crystal; space group; system; measured; functional; result
(112̄0)-oriented B4 MgO surface; -; t_film = 6.6 Å; MgO (Fm-3m): electron affinity 1.2 eV; LDA; CBM depth below vacuum 2.99 eV
ordered PtGe₀.₅Si₀.₅; Pmn2₁; gallium-on-germanium substitution, on 1 of 8 sublattice sites; -; PBE; electronic density of states near the Fermi level (within about 0.4 eV) 0.248 states/eV per atom
gallium aluminum antimonide GaAl₂Sb₃; Cm; -; -; PBEsol; "lattice parameter a 7.532 angstrom; b-axis length 13.05 angstrom; c-axis lattice parameter 7.533 angstrom"
KNaSe; F-43m; Sb substituting for Se, 1 in 8; -; r2SCAN+D3(BJ); ΔE_sub 3.28 eV
α-Na₂MoO₄; -; neutral missing molybdenum atom, simulation box of 28 atoms; -; AM05; "total spin moment per cell 6.001 μB; largest single-site spin moment (m_max) 1.217 μB"
O4 Si1 Ti1; C2; nitrogen-on-oxygen substitution (site 5 of 5), x_N = 12.5%; -; PBEsol; "lattice parameter a 5.637 angstrom; b-axis length 9.693 angstrom; c-axis lattice parameter 9.173 angstrom; average bond length at the dopant site (2 nearest neighbors) 1.774 angstrom; relative variation of the volume per atom 1.873 %"
(101̄0)-oriented 4H-SiC surface; -; 5.4 Å slab, dangling bonds saturated with H; -; PBEsol; ionization potential (IP) 5.08 eV
(010)-oriented ordered Sc₀.₅In₀.₅N surface; C2/m; t_film = 6.5 Å; -; PBEsol; CBM depth below vacuum 4.10 eV
S2 Se2 Sn1 Ti1; P2/m; two-dimensional crystal, 1L; -; LDA; formation energy per atom -0.74 eV/atom
Be2Zn4TeS2Se3; Cm; -; -; PET-OMat-S (machine-learned potential); "shear modulus (VRH average) 32.22 GPa; isotropic Young's modulus in the Voigt–Reuss–Hill (VRH) scheme 81.95 GPa; frequency of the highest optical mode at Γ in the computed cell 515.0 cm^-1; ΔE_mix vs. P1 Be₂Zn₄S₃Se₃ and P1 Be₂Zn₄Te₃Se₃ 28.16 meV/atom; polycrystalline Poisson's ratio ν (Hill average) 0.272; longitudinal wave velocity of the polycrystalline aggregate 4.717 km s⁻¹"
ordered ScIn₀.₅Ga₀.₅O₃; R3; neutral gallium self-interstitial, pure-element reservoirs, 40-atom supercell; -; MACE-MPA-0+D3(BJ) (machine-learned potential); formation energy E_f 3.37 eV
ZrSnS4; P2/m; sheet, 4 layers; -; rev-vdW-DF2; cleavage energy E_cl 0.38 J/m2
palladium selenide PdSe; P6₃/mmc; -; -; PBE; "electronic density of states near the Fermi level (within about 0.2 eV) 0.489 states/eV per atom; average Fermi velocity 4.431 10⁵ m/s"
Bi2 O2 Te1; I4/mmm; -; -; PBEsol+D3(BJ); electronic density of states near the Fermi level (within about 0.2 eV) 0.042 states/eV per atom
ordered GeSe₀.₅Te₀.₅; P2₁/m; two-dimensional crystal, 1L; -; r2SCAN+rVV10; CBM depth below vacuum 3.33 eV
(100)-oriented α-WO₃ surface; P4/ncc; t_film = 7.9 Å; -; r2SCAN; ionization potential (IP) 8.94 eV